Crystal & Symmetry & Functional & Remark & Result \\
\hline
hexagonal Mn$_4$SiC$_2$As & P$\bar{6}$m2 & HSE06 hybrid DFT & not the ground state & N(E) within ~0.2 eV of E$_F$ 0.433 states/eV per atom; DOS spin polarization near E$_F$ 6.03 %; maximum local spin moment 3.617 Bohr magnetons \\
rhombohedral In$_6$Se$_3$S$_2$ & R$\bar{3}$m & r2SCAN meta-GGA & - & ΔE$_f$ -0.5 eV/atom \\